DFT results

formula & space group & method & energy relative to the P$\bar{4}$m2 ordering [meV atom⁻¹] \\
\hline
ordered Ga$_{0.5}$In$_{0.5}$Sb & Ima2, #46 & GGA-PBEsol & 3.027 \\
CuPt-ordered Al$_{0.5}$Ga$_{0.5}$As & - & GFN1-xTB (tight binding) & 4.969 \\